crystal, space group, functional, result
Sc2Ni3Zn2, R-3m, DFT-r2SCAN, mean atomic volume 14.7 Å³/atom
Rb2Li2CeS4, C2/m, r2SCAN+rVV10, mean Bader charge on rubidium atoms 0.81 e; mean Bader charge on lithium atoms 0.87 e; mean Bader charge on cerium atoms 1.96 e; mean Bader charge on sulfur atoms -1.33 e
TlCeS2Cl, P21/m, r2SCAN+rVV10, ΔE(VB1–VB2) 0.01 eV
LaNiO3, I4/mcm, r2SCAN+U, spectral reflectance R(λ) at 450 nm 14 %; spectral reflectance R(λ) at 550 nm 15 %; spectral reflectance R(λ) at 633 nm 19 %; spectral reflectance R(λ) at 650 nm 21 %
Ca2BN, C2/m, r2SCAN+rVV10, B 2p PDOS per atom integrated over occupied states 2.4; occupied B 2p band center relative to the Fermi level -4.12 eV; N 2p PDOS per atom integrated over occupied states 4.5; occupied N 2p band center relative to the Fermi level -4.59 eV
Ba6Pb2NF, Fm-3m, r2SCAN+rVV10, Ba 5d projected DOS at the Fermi level (states/eV per Ba atom) 0.030; Pb 6s projected DOS at the Fermi level (states/eV per Pb atom) 0.00; Pb 6p projected DOS at the Fermi level (states/eV per Pb atom) 0.008; N 2p projected DOS at the Fermi level (states/eV per N atom) 0.00; F 2p projected DOS at the Fermi level (states/eV per F atom) 0.00
Pd8In2Se, Immm, DFT-r2SCAN, Se 4p PDOS per atom integrated over occupied states 4.2; occupied Se 4p band center relative to the Fermi level -5.52 eV
La2YGe2, C2/m, DFT-r2SCAN, Ge–Ge nearest-neighbor distance 2.64 Å; shortest Y–Ge bond length 2.90 Å; shortest La–Ge bond length 3.20 Å
La4CoPd, C2/c, DFT-r2SCAN, ωp 2.61 eV; rms band velocity at the Fermi level 2.68 ×10⁵ m/s; electrical resistivity times electron MFP 20.8 ×10⁻¹⁶ Ω m²; smallest principal plasma frequency 2.42 eV; highest plasma frequency ωp in any direction 2.94 eV; ρλ product along the best axis 16.4 ×10⁻¹⁶ Ω m²
C28H16Cd2N4O8, P-1, r2SCAN+rVV10, E_above_hull 205 meV atom⁻¹; cohesive energy per atom 5.41 eV per atom; ρ_calc 2.13 g/cm³
K4BaU3O12, Im-3m, r2SCAN shifted to the HSE06 gap, long-wavelength refractive index 1.93; electronic contribution to the dielectric constant 3.72; refractive index n (λ = 589 nm) 1.98; Abbe number (νd) 24; lowest photon energy with direct absorption coefficient α_dir ≥ 1 μm⁻¹ 4.17 eV; theoretical energy difference ΔE (absorption onset minus band gap) 0.26 eV
C5H7Cl4N2Sb, P21/c, r2SCAN+rVV10, theoretical band gap 3.80 eV